Computed values

With r²SCAN+rVV10 with HSE06 band edges, we obtain for a NbSe2 (0001) [P63/mmc] contact to CaZn2P2 (0001) [P-3m1] (remark: this method failed a lab check: a barrier's change between two metals on one substrate) an n-SBH of 1.47 eV and a p-SBH of 0.0227 eV.

Calculations on P63/mmc Cr2AlC(0001) on I-42m Cu2CdSiTe4(110) with r²SCAN+rVV10 with HSE06 band edges (remark: this method failed a lab check: a barrier's change between two metals on one substrate) yield an n-SBH of 0.524 eV and a p-SBH of 0.616 eV.

With r²SCAN+rVV10 with HSE06 band edges, we obtain for a NbIr3 (110) [Pm-3m] contact to BeTe (110) [F-43m] (remark: this method failed a lab check: a barrier's change between two metals on one substrate) an n-SBH of 0.837 eV and a p-SBH of 1.55 eV.

With r²SCAN+rVV10 with HSE06 band edges, we obtain for a NiAs (10-11) [P63/mmc] contact to ZnAl2S4 (111) [Fd-3m], lattice match 2 (remark: this method failed a lab check: a barrier's change between two metals on one substrate) an n-SBH of 1.44 eV and a p-SBH of 1.97 eV.